Calculated properties

According to r2SCAN+rVV10, the reaction O-GaMe2* + Me2NNH2 → O-GaMe(NHNMe2)* + CH4 (co-reactant's ligand exchange; following O-H* + GaMe3 → O-GaMe2* + CH4; the grafted Ga is bonded to one O and one OH of the surface) on α-cristobalite SiO<sub>2</sub>(101) at a hydroxyl coverage of 4.9 nm⁻² (one OH per silanol Si) (lateral cell size 1.63 nm²) (remark: includes a rearrangement of the surface) has a ΔZPE of adsorption prior to reaction of 0.04 eV.